{"formula": "substitutional Co on Al sites at the RuAl(110)/TaN(0001) interface (WC-type TaN, Ta-terminated)", "case": "solute substitution for Al at a distance of 3.2 Å from the interface plane, one solute per 1.51 nm², 6:10 surface-cell coincidence, 24.7° rotation, strain on TaN 1.6% and -0.5%", "xc": "r2SCAN", "remark": "not checked against measurements; an idealized interface, with no sites tried inside the TaN", "solute binding energy relative to a substitutional site in bulk RuAl, negative if bound [eV]": -0.11}
{"formula": "zinc atom replacing aluminum at the Σ3 [1-10](111) symmetric tilt grain boundary in RuAl of CsCl type", "case": "one solute per 0.62 nm² of boundary area", "xc": "RPBE", "remark": "not checked against measurements", "E_seg,min (from a substitutional site in bulk RuAl, negative if bound) [eV]": -0.64}